Computed values

Crystal & Method & Remark & Rh Hirshfeld charge (product) [e] \\
\hline
gas-phase oxidative addition RhCp + SiHCl3 → RhH(SiCl3)Cp & ωB97X-D3(BJ) & an atom bridges the metal and another atom in the product & 0.19 \\
gas-phase oxidative addition of H₂O to RhH(PF₃)₃ to form RhH₂(OH)(PF₃)₃ & ωB97X-D3(BJ) & a species has a lower, rearranged form & 0.14 \\